PET-OMat-S+D3(BJ) (machine-learned potential) run on InGa4AlN6 (space group R3) (remark: without LO-TO splitting) finished: highest optical phonon frequency at Γ = 704 cm⁻¹